Simulation summary

RPBE gives a titanium dopant on an indium site in CuInF<sub>4</sub> (#12) (substituted fraction x = 1/5) (remark: doubtful: the moment doesn't fit the electron count, so bands are partly filled on this k-mesh) a cell spin magnetic moment of 0.559 μ_B and a maximum local spin moment of 0.573 μ_B.
PBE+D3(BJ) predicts that a sheet of BiInSb<sub>2</sub>Te<sub>6</sub> (#8) (layer number N = 1) has a heat of formation of -0.09 eV per atom.
PBE gives the (110) face of half-Heusler NiMnSb (#216) (8.3-Å-thick slab) a work function Φ of 4.38 eV.
PBEsol predicts that Ba<sub>2</sub>LaTaO<sub>6</sub> (#148) has a calculated max. energy gap near E<sub>F</sub> of 3.685 eV and a calculated gap between the highest occupied and lowest unoccupied levels of 3.685 eV.
LDA gives B<sub>2</sub>NP (#156) a calculated gap between the highest occupied and lowest unoccupied levels of 0.147 eV and a calculated max. energy gap near E<sub>F</sub> of 0.222 eV.
PW91 gives the (111) face of Cu3Au-type PtNi<sub>3</sub> (4.2-Å-thick slab) a work function Φ of 4.97 eV.
PBE+D3 predicts that a sheet of PbSiN<sub>2</sub> (#156) (3-layer-thick film) (remark: doubtful) has a work function Φ of 5.78 eV.
optB88-vdW gives a sheet of HZO (HfZrO<sub>4</sub>) a m<sub>h</sub>* (harmonic average over directions) of 1.716 m0.
PBE gives TaW (Pm-3m) an incompressibility of 247 GPa.
PBEsol gives a sheet of PtSTe (remark: doubtful) a conduction band minimum below the vacuum level of 5.38 eV.
PBEsol predicts that the (001) face of MgZr<sub>2</sub>O<sub>5</sub> (#63) (5.2-Å-thick slab) has a conduction band minimum below the vacuum level of 1.95 eV.
PBE predicts that a tin dopant on a germanium site in NaAlGe (#129) (substituted fraction x = 1/8) has a substitutional energy of 0.29 eV.
PBEsol predicts that a sheet of Sn<sub>2</sub>PtS<sub>3</sub>Se<sub>3</sub> (remark: doubtful) has a conduction band minimum below the vacuum level of 4.71 eV.
PBEsol predicts that the (110) surface of stishovite (SiO2) (P42/mnm) (5.9 Å film) has a surface energy γ of 1.05 J/m^2. When SiO2 (amorphous) is measured, the mean surface energy is 0.26 J/m² (296 K, total surface energy (enthalpy), heat of solution).
PBEsol gives the (11-20) face of CSi<sub>3</sub> (#160) (8.2-Å-thick slab) a work function Φ of 4.69 eV.
PBEsol predicts that Pb<sub>5</sub>SSe<sub>2</sub>Te<sub>2</sub> (#160) has a cell volume per atom of 29.7 Å³/atom.